When BOC(CH3)(CHC(CH3)(O))(a) fragmentation to acac(a) + B(a) on (10-15)-oriented ruthenium (acac: acetylacetonate) is calculated with rev-vdW-DF2, the r(B···O) of the scissile bond in the transition structure is 1.94 Å, the ν‡ (magnitude of the imaginary frequency, fixed slab) is 215 1/cm, the net adsorbate charge at the transition state from Bader analysis is -0.70 e and the ZPVE correction to the forward barrier height is -0.05 eV.
When the decomposition of surface-bound OBO to surface-bound BO and oxygen adatom on Mo(321) is calculated with rev-vdW-DF2, the r(B···O) of the scissile bond in the transition structure is 2.13 Å, the ν‡ (magnitude of the imaginary frequency, fixed slab) is 274 1/cm, the net adsorbate charge at the transition state from Bader analysis is -1.73 e and the ZPVE correction to the forward barrier height is -0.05 eV.